First-principles data

Crystal & Symmetry & System & Functional & Remark & Result \\
\hline
aluminum- and scandium-doped Pca2_1 Hf0.5Zr0.5O2 with the two dopants on 6.25% and 6.25% of the cation sites respectively and 3.12% of the O sites vacant for charge compensation & - & stress-free, one quasi-random Hf14Zr14Al2Sc2O62 cell, uniform polarization reversal with oxygen crossing the cation planes, through Pbcm & r2SCAN & the same calculation in r2SCAN+rVV10 missed its lab check; a more distorted form of the stress-free polar phase is lower; real films switch at far lower fields & homogeneous-switching coercive field from the path's steepest slope, forward 15.8 MV/cm; ideal coercive field from the steepest point of the switching energy profile, backward 15.5 MV/cm \\
vapor-phase elimination of atomic Cl from HfH3Cl to give HfH3 & - & - & CCSD(T)//ωB97X-D3(BJ) & not checked against measurements & BDE at 0 K 5.60 eV \\
Cu2O(100) surface bearing 5.6 bridging OH groups per nm², representing the native oxide of copper & - & reaction C2H3O2* + H2 → AcOH + H* at a full inhibitor layer of acetic acid (bound by AcOH + OH* → C2H3O2* + H2O; 5.6 per nm²), 1.43 nm² cell, gas at 10 Pa & transition-state theory on optB88-vdW//r2SCAN+rVV10 & r2SCAN+rVV10 missed its lab check on layers' densities and losses; a lower path may exist; the reference surface relaxed to a lower form & activation energy for reaction out of the adsorbed state from the Arrhenius equation at 250 °C 0.89 eV; log10 of the forward rate constant from the adsorbed state (s⁻¹) at 250 °C 1.7; log10 of the reverse rate constant in s⁻¹ at 250 °C 12.5; log10 of the reaction probability per surface collision at 250 °C -11.5 \\
a-InGaZnO4 (cooling rate 3 K/ps) & - & O atom (bonded to 2 In and 1 Ga; 3.39 Å from the defect) at an O vacancy (charge +2; the missing O was bonded to 2 In and 1 Zn; nearest metals In at 2.2 Å, Zn at 2.5 Å, Ga at 2.9 Å, In at 3.4 Å and Zn at 3.5 Å) & r2SCAN & not checked against measurements; a learned potential made the glass; without the cell's charged background, about 0.2 eV higher per unit of positive charge; with the core hole its sign may differ & initial-state chemical shift of the O 1s binding energy from its mean in the defect-free film 0.01 eV; O 1s BE shift (initial state only, same atom, defective minus pristine) 0.21 eV \\
H-covered 2×1 Si0.5Ge0.5(001) surface & - & reaction H* + H* → H2(g) (recombinative desorption) at the two atoms of one dimer (Si-H and Si-H), 2.46 nm² cell & HSE06-D3(BJ)//r2SCAN+rVV10 & not checked against measurements; one random arrangement of the alloy & ΔE_rxn (separated products) 2.13 eV; ΔE(ads. products), pre-desorption reaction energy 2.06 eV; ΔE_des of the gaseous product 0.07 eV \\
an extra Y atom in amorphous SiO2 & - & charge 0, mean over cells' lowest sites & r2SCAN+rVV10 on r2SCAN geometries & not checked against measurements; a learned potential made the glass & solution energy referenced to bulk Y 0.08 eV; E_sol (ref. free Y atom) -4.26 eV \\
gas-phase reaction ZnCl(OtBu) → Zn(OtBu) + Cl & - & - & CCSD(T)//PBE0-D3(BJ) & - & bond dissociation enthalpy (BDE) at 298 K 440.1 kJ mol⁻¹ \\
otherwise H-terminated Si(001)-(2×1) & - & reaction CH3* + H* → CH4(g) (recombinative desorption) at the two atoms of one dimer (Si-CH3 and Si-H), 2.36 nm² cell & transition-state theory on HSE06-D3(BJ)//r2SCAN+rVV10 with a ωB97M-V cluster correction & r2SCAN+rVV10 missed its lab check on barriers & log10 of the rate constant in s⁻¹ at 400 °C -9.7; log10 of the rate constant in s⁻¹ at 600 °C -4.4; log10 of the rate constant in s⁻¹ at 800 °C -1.0; log10 of the rate constant in s⁻¹ at 1000 °C 1.3 \\
RuCl adsorbed on Ru(0001) already carrying 11.8 O adatoms per square nanometre & - & 1.02 nm² cell & rev-vdW-DF2 & - & net Bader charge of the adsorbate 0.77 e; adsorption-induced work function change -0.11 eV; largest harmonic frequency of the adsorbed species 402 cm⁻¹ \\
TiBr* -> Ti* + Br* on TiN(100) terminated by both N and Ti & - & - & RPBE//rev-vdW-DF2 & this method puts whole depositions too far uphill & Δ_rE for separately adsorbed species 1.06 eV \\
amorphous InZnO_x (In/Zn = 1/2) & - & O atom (neighbours Zn at 1.96 Å (which has 4 O), Zn at 1.97 Å (4 O), Zn at 2.01 Å (4 O), Zn at 2.02 Å (4 O); 2.6 Å from the defect) at interstitial H (charge 0; as H on metal; nearest metals Zn at 1.7 Å, In at 2.4 Å, Zn at 2.8 Å, In at 2.9 Å and Zn at 3.1 Å) & LAK on r2SCAN geometries & a learned potential made the glass; the structure isn't a minimum in HSE06; this form is never the stable one in HSE06 & local s spin magnetization inside the PAW sphere 0.003 electrons; spin-up minus spin-down p occupancy of the atom's PAW sphere 0.088 electrons \\
self-standing CeO2(110) film of 4 cationic layers derived from the bulk Fm-3m fluorite structure & - & bare & r2SCAN+rVV10 & not checked against measurements & E_surf (mean of both faces) 1.40 J/m^2; energy relative to the bulk cubic (fluorite, Fm-3m) phase 907.8 meV per cation; magnitude of the vacuum-level offset between the two faces 0.00 eV \\
the gas-phase ion-pair formation e⁻ + Hf(NMe2)3(OMe) → Hf(NMe2)2(OMe)⁺ + NMe2⁻ + e⁻ & - & - & B2GP-PLYP-D3(BJ)//ωB97X-D3(BJ) & not checked against measurements & thermochemical threshold E_th(0 K) 9.08 eV \\
wurtzite GaN & P63mc & Al on Ga's site next to a vacancy of Ga, charge -1, spin 1, about C1 symmetry, nucleus: Ga with 4 N at 1.92 to 1.96 Å, 1.92 Å from the atom with the most spin, the highest in isotropic coupling's size of 3 such & DD-PBE0 on HSE06 geometries & - & ⁶⁹Ga quadrupole coupling constant 11.4 MHz; atomic spin population (Voronoi partitioning) -0.004 electrons \\
cubic SrTiO3 & Pm-3m & Al on Ti's site & r2SCAN & this charge state isn't settled & net atomic charge of Al from Bader analysis, defect charge state +1 2.60 e \\
beta-Si3N4 & P63/m & germanium incorporated on the nitrogen sublattice, on the N site with 3 Si neighbours at a mean 1.74 Å, net spin 1 μB at charge 0 and 0 μB at charge -1, in a metastable form at charge 0 & HSE06 + one-dimensional multiphonon theory & one charge is never the lowest (negative U); it has rearranged away from the named sites; the carrier changes its orbital on the way; one vibration describes it poorly; depends on where the coupling is taken; such values missed their lab check badly, and real capture can be far faster & electron capture cross section by direct multiphonon emission at room temperature for the defect in charge state 0 3.9e-24 cm²; electron capture cross section by direct multiphonon emission at 450 K for the defect in charge state 0 2.6e-23 cm²; electron capture coefficient C_n at room temperature by direct multiphonon capture, initial charge state 0 5.4e-17 cm³/s; local Arrhenius activation energy of the electron-capture cross-section σ_n at about 300 K, trap charge 0 before capture 0.11 eV \\
fivefold-coordinated site on the α-AlF3 (01-12) surface & - & reaction Al(NH2)* + F* + NH3(g) → Al(NH2)2* + HF(g) at a top Al atom (originally bonded to 5 F), 1.92 nm² cell & ωB97M-V//r2SCAN+rVV10 & not checked against measurements & ligand-uptake reaction energy 0.92 eV \\
amorphous SiO2 with 4.1 OH/nm² & - & reaction [C2H3O2]* + Ru(dmbd)(CO)3 → [C2H3O2]Ru(dmbd)(CO)2* + CO (Ru(dmbd)(CO)3 = tricarbonyl(2,3-dimethylbutadiene)ruthenium) at a full inhibitor layer of acetic acid (bound by AcOH + OH* → C2H3O2* + H2O; 3.4 per nm²), less one molecule per cell,, 1.45 nm² cell & r2SCAN+rVV10 & not checked against measurements; an unconfirmed saddle; one patch of a glass that a learned potential made; the slab has a lower form & ΔE_TS (vs. separated reactants) 0.99 eV; activation barrier relative to the adsorbed state 1.72 eV \\
clean Si(001)-2×1 with one P atom at the nearest top-layer site of the same type, not bonded to the site & - & reaction SiH3CH3(g) → SiH2CH3* + H* (dissociative adsorption) at the two atoms of one dimer (bare Si and bare Si), 2.36 nm² cell & transition-state theory on HSE06-D3(BJ)//r2SCAN+rVV10 & r2SCAN+rVV10 missed its lab check on barriers & log10[k(800 °C)/s⁻¹], starting from the adsorbed state 10.5; log10[k(1000 °C)/s⁻¹], starting from the adsorbed state 10.8 \\
gas-phase dissociative electron attachment e⁻ + SnMe3I → SnMe3 + I⁻ & - & - & PBE0-D3(BJ)//ωB97X-D3(BJ) & not checked against measurements & thermochemical threshold E_th(0 K) 0.11 eV \\
adsorbed OH on the (111) surface of nickel & - & 0.85 nm² cell & optB88-vdW//rev-vdW-DF2 & not checked against measurements & adsorbate formation energy averaged over the layer, 1.2 nm⁻², with chemical potentials set by H2O(g) and H2(g) -0.42 eV; adsorbate formation energy averaged over the layer, 4.7 nm⁻², with chemical potentials set by H2O(g) and H2(g) -0.32 eV; adsorbate formation energy averaged over the layer, 7.1 nm⁻², with chemical potentials set by H2O(g) and H2(g) -0.27 eV; adsorbate formation energy averaged over the layer, 9.4 nm⁻², with chemical potentials set by H2O(g) and H2(g) -0.22 eV \\
hydrogenated amorphous silicon carbonitride (a-SiCN:H, 39 at.% H, Si36N22C28H54 cell) & - & reaction Si-CH3 + HBr → Si-Br + CH4 of one molecule with one Si-CH3 bond, at one 1.86 Å bond picked as typical, with the attacked Si bonded to 2 N and 2 C, and the leaving C to 3 H and 1 Si at angles of 110°, 111° and 112° to the bond & r2SCAN on r2SCAN+rVV10 geometries & not checked against measurements; the glass is a bond-switching model & energy of the pre-reaction complex relative to the gas-phase molecule and the bare glass 0.03 eV \\
Mo_4 cluster on an h-BN monolayer & - & lowest heaped or upright form & r2SCAN+rVV10 & - & smallest Mo-Mo separation within the cluster 2.09 Å; nearest-neighbor distance to a surface N atom 2.30 Å; Bader charge transfer from the cluster to the support (positive when the cluster loses electrons) 0.66 e; cluster net spin magnetic moment from Hirshfeld analysis 0.1 Bohr magnetons; E_adh, frozen free-cluster reference (positive = bound) 1.80 eV \\
amorphous InGaZnO_x (In/Ga/Zn molar ratio 4/1/1) & - & O atom (bonded to 4 In at 2.15 to 2.19 Å), defect-free, quenched sample 4 & LAK on r2SCAN geometries & such values missed their lab check; a learned potential made the glass & C_Q(¹⁷O) 1.32 MHz \\
bare AlAs(110) surface & - & reaction Zn (adatom) + Al (top layer) → Zn (top layer) + Al (adatom) (an adatom's exchange into the top layer), 1.36 nm² cell & RPBE//r2SCAN+rVV10 & not checked against measurements & reaction energy (ΔE_rxn) 0.88 eV; ΔE_rxn, product at the best site found 0.19 eV \\
amorphous InGaZnO_x (In/Ga/Zn molar ratio 1/1/2) & - & O atom (bonded to 2 Ga and 1 Zn; 3.19 Å from the defect) at interstitial H (charge -1; as a hydroxyl; nearest metals Ga at 2.5 Å, In at 2.7 Å, Ga at 2.8 Å, In at 3.0 Å and Zn at 3.1 Å) & r2SCAN & such values missed their lab check; a learned potential made the glass; the structure isn't a minimum in HSE06; metals trap two of the electrons, and in HSE06 such forms are almost never as stable as charge +1; includes a lasting rearrangement of the glass & C_Q(¹⁷O) 6.07 MHz; quadrupolar asymmetry 0.36 \\
O at the Σ3 (111)[1-10] STGB in bcc W & - & interstitial, 2.87 solute atoms per nm² & PBEsol + SOC + Landauer transport & the same calculation in r2SCAN missed its lab check on pure metals' clean boundaries; the functionals differ widely on the added resistance; may not be converged & excess specific resistance relative to the clean boundary -0.090 fΩ m²; resistance-area product 1.36 fΩ m²; average electron reflection coefficient 51.8 %; ballistic Landauer conductance per unit area 0.3817 ×10¹⁵ S/m² \\
GaAs & - & arsenic self-interstitial, charge 0, spin 1/2, about Cs symmetry, nucleus: As with 3 Ga at 2.35 to 2.73 Å and 1 As at 2.38 Å, part of the defect and with the most spin & r2SCAN on HSE06 geometries & the isotropic part lacks core polarization; in a test radical the isotropic part was over 25% off the all-electron value & ⁷⁵As isotropic hyperfine coupling constant a_iso -40.6 MHz; axial hyperfine interaction parameter b for ⁷⁵As (where A∥ = a + 2b) 141 MHz \\
H2* + O* → OH* + H* on the silicon-terminated (112) surface of tetragonal WSi2 & - & - & RPBE//rev-vdW-DF2 & the surface itself rearranges & transition-state energy relative to the separately adsorbed reactants 0.83 eV \\
gas-phase reaction GeCl3(NiPr2) → GeCl3 + NiPr2 & - & - & PBE0-D3(BJ) & - & d(Ge-N) to the leaving ligand in the reactant 1.789 Å; Wiberg-Mayer bond order to the leaving group (total) 0.92; relaxed force constant of the dissociating bond 373 N/m; Bader fragment charge of the leaving ligand before dissociation -0.42 e; ΔE_elec for dissociation into unrelaxed fragments 315 kJ mol⁻¹ \\
amorphous In-Ga-Zn oxide (In:Ga:Zn = 1:1:4) & - & O atom (bonded to 1 In and 2 Zn; to 1 In and 3 Zn without the defect; 2.44 Å from the defect) at an O vacancy (charge 0; the missing O was bonded to 1 Ga and 3 Zn; nearest metals Zn at 1.5 Å, Ga at 1.6 Å, Zn at 2.2 Å, Zn at 2.6 Å and Zn at 2.8 Å) & HSE06 on r2SCAN geometries & such values missed their lab check; a learned potential made the glass; includes a lasting rearrangement of the glass; the sign means little, as η is near 1 & C_Q(¹⁷O) 4.81 MHz \\
elementary step Al(C2H5)Cl* + * → Al(C2H5)* + Cl* on RuAl(100) with Al termination & - & - & harmonic transition-state theory on r2SCAN+rVV10//rev-vdW-DF2 & the same calculation in rev-vdW-DF2 missed its lab check on barriers & log10 of the rate constant of the forward reaction in s⁻¹ at 200 °C 5.1; log10 of the rate constant of the forward reaction in s⁻¹ at 300 °C 6.5; log10 of the rate constant of the forward reaction in s⁻¹ at 400 °C 7.5; log10 of the reverse rate coefficient in s⁻¹ per surface site at 300 °C, for unit coverages of the reacting species 11.3 \\